Calculated properties

Q: What does PBEsol give for a two-dimensional (2D) nanosheet of As₂S₃ (+2% uniaxial strain in its plane, at right angles to a shortest lattice vector, other dimensions held)?
A: The strain energy is 2.152 meV per atom and the uniaxial stress (tension positive) is 0.868 N/m.

Q: What does MACE-MPA-0 (machine-learned potential) give for ordered Ge₀.₅Sn₀.₂₅Si₀.₂₅O₂ (P1, no. 1) (-0.75% biaxial strain in the (001) plane)?
A: The strain energy is 0.380 meV per atom and the mean biaxial stress (tension positive) is -0.450 GPa.

Task: estimate the PET-OMat-S (machine-learned potential) result for CoPdSi2 (P21) (+1.6% biaxial strain in the (001) plane).
Answer: strain energy 3.484 meV per atom and mean biaxial stress (tension positive) 2.788 GPa

Task: estimate the r²SCAN result for CuBiOTe (P4/nmm, no. 129) (+2% biaxial strain in the (100) plane, other dimensions held).
Answer: strain energy 7.217 meV per atom and mean biaxial stress (tension positive) 3.006 GPa

Task: estimate the PET-MAD-S 1.6 (machine-learned potential) result for Hf2Nb2Mo2C5 (Cm) (-0.8% biaxial strain in the (001) plane).
Answer: strain energy 2.063 meV per atom and mean biaxial stress (tension positive) -3.371 GPa

Task: estimate the SevenNet-l3i5 (machine-learned potential) result for ordered Sn₁.₅GeSi₀.₅N₄ (Pm, no. 6) (+1.5% uniaxial strain along [100]).
Answer: strain energy 0.997 meV per atom and uniaxial stress (tension positive) 1.506 GPa

Q: What does PET-OMat-S (machine-learned potential) give for CaCoO2 (P4/mmm) (+2% uniaxial strain along [100])?
A: The strain energy is 1.551 meV per atom and the uniaxial stress (tension positive) is 2.062 GPa.

Task: estimate the PBE result for GaAlP2 (Cm) (+1.6% biaxial strain in the (001) plane).
Answer: strain energy 5.070 meV per atom and mean biaxial stress (tension positive) 2.334 GPa

Task: estimate the PBE result for ordered W₀.₅Mo₀.₅O₃ (Pmm2, no. 25) (+1.5% biaxial strain in the (010) plane).
Answer: strain energy 5.444 meV per atom and mean biaxial stress (tension positive) 4.206 GPa

Q: What does LDA give for SnMoS₄ (P6̄m2, no. 187) (+2% biaxial strain in the (0001) plane)?
A: The strain energy is 10.74 meV per atom and the mean biaxial stress (tension positive) is 4.608 GPa.

Q: What does MACE-MPA-0+D3(BJ) (machine-learned potential) give for SiO₂ (P6₂22, no. 180) (-3% biaxial strain in the (0001) plane)?
A: The strain energy is 11.64 meV per atom and the mean biaxial stress (tension positive) is -4.479 GPa.

Task: estimate the rigid-ion Morse (force field) result for Sn2SiGeO8 (Immm) (-0.75% biaxial strain in the (001) plane).
Answer: strain energy 2.499 meV per atom and mean biaxial stress (tension positive) -5.232 GPa

Q: What does PET-OMat-S (machine-learned potential) give for VAl3O6 (R3) (-1% biaxial strain in the (0001) plane)?
A: The strain energy is 2.779 meV per atom and the mean biaxial stress (tension positive) is -4.953 GPa.

Task: estimate the SevenNet-0 (machine-learned potential) result for RuNiGe₄ (R3̄m, no. 166) (+2% biaxial strain in the (11-20) plane).
Answer: strain energy 3.138 meV per atom and mean biaxial stress (tension positive) 1.333 GPa

Q: What does MACE-MPA-0+D3(BJ) (machine-learned potential) give for Cs₂HgF₄ (I4/mmm, no. 139) (+3% biaxial strain in the (001) plane)?
A: The strain energy is 6.504 meV per atom and the mean biaxial stress (tension positive) is 1.454 GPa.

Task: estimate the PET-OMat-S (machine-learned potential) result for Au₃Cu₃Sn₂ (P6̄m2, no. 187) (+2% biaxial strain in the (0001) plane, other dimensions held).
Answer: strain energy 6.842 meV per atom and mean biaxial stress (tension positive) 2.965 GPa

Task: estimate the MACE-MPA-0 (machine-learned potential) result for rhombohedral perovskite LaAlO₃ (+0.8% uniaxial strain along [1-100]).
Answer: strain energy 0.598 meV per atom and uniaxial stress (tension positive) 2.175 GPa

Task: estimate the PET-OMAD-S (machine-learned potential) result for HfZrRe2Si2 (Amm2) (-2.25% uniaxial strain along [100]).
Answer: strain energy 6.348 meV per atom and uniaxial stress (tension positive) -5.827 GPa

Task: estimate the r2SCAN+rVV10 result for ordered Hf₀.₅Zr₀.₅SSe (P3̄m1, no. 164) (+3% uniaxial strain along [1-100]).
Answer: strain energy 8.135 meV per atom and uniaxial stress (tension positive) 3.650 GPa

Task: estimate the PBEsol result for ordered Sn₀.₅Ge₀.₅Se₀.₅Te₀.₅ (Amm2, no. 38) (-0.75% biaxial strain in the (001) plane).
Answer: strain energy 1.616 meV per atom and mean biaxial stress (tension positive) -1.214 GPa

Task: estimate the Stillinger-Weber (force field) result for ordered ZnS₀.₆Te₀.₄ (C2, no. 5) (+2% uniaxial strain along [010]).
Answer: strain energy 2.101 meV per atom and uniaxial stress (tension positive) 1.444 GPa

Q: What does PBE+D3(BJ) give for V2Mo2O11 (R-3m) (-1.5% uniaxial strain along [0001])?
A: The strain energy is 0.387 meV per atom and the uniaxial stress (tension positive) is -0.621 GPa.

Task: estimate the rSCAN result for wurtzite GaAs (P6₃mc, no. 186) (+4.5% shear strain between [11-20] and [1-100]).
Answer: strain energy 6.885 meV per atom and τ 2.135 GPa

Q: What does optB86b-vdW give for Cd₂HgS₂Se (P3m1, no. 156) (+0.8% biaxial strain in the (0001) plane)?
A: The strain energy is 0.846 meV per atom and the mean biaxial stress (tension positive) is 0.672 GPa.

Task: estimate the rev-vdW-DF2 result for PdSeS (P2₁/c, no. 14) (-0.5% biaxial strain in the (001) plane).
Answer: strain energy 0.465 meV per atom and mean biaxial stress (tension positive) -0.615 GPa

Task: estimate the GFN1-xTB (tight binding) result for ordered W₀.₂₅Mo₀.₇₅Se₂ (Pmm2, no. 25) (-3.6% biaxial strain in the (010) plane, other dimensions held) (remark: doubtful: it relaxed to a cell whose proportions differ from the given one's by over 8%).
Answer: strain energy 28.41 meV per atom and mean biaxial stress (tension positive) -6.841 GPa

Task: estimate the MACE-MPA-0 (machine-learned potential) result for KLaSn₂O₆ (P4/mmm, no. 123) (+0.5% biaxial strain in the (001) plane).
Answer: strain energy 0.602 meV per atom and mean biaxial stress (tension positive) 1.389 GPa

Q: What does PET-OMat-S (machine-learned potential) give for Ti2TaNb3N6 (Cm) (+2.4% biaxial strain in the (100) plane, other dimensions held)?
A: The strain energy is 23.14 meV per atom and the mean biaxial stress (tension positive) is 13.23 GPa.

Task: estimate the PBE result for a two-dimensional (2D) nanosheet of GeS (+3% biaxial strain in its plane).
Answer: strain energy 8.402 meV per atom and average in-plane stress (tensile positive) 1.156 N/m

Task: estimate the PET-OMat-S (machine-learned potential) result for FeCo₃S₈ (R3̄, no. 148) (-1% biaxial strain in the (0001) plane).
Answer: strain energy 2.341 meV per atom and mean biaxial stress (tension positive) -2.769 GPa

Task: estimate the PBEsol result for Pb10S9Se (C2/m) (+4.5% uniaxial strain along [001], other dimensions held).
Answer: strain energy 14.98 meV per atom and uniaxial stress (tension positive) 4.014 GPa

Task: estimate the PBEsol result for In3GaAs4 (Pmm2) (-1% biaxial strain in the (001) plane).
Answer: strain energy 1.575 meV per atom and mean biaxial stress (tension positive) -0.849 GPa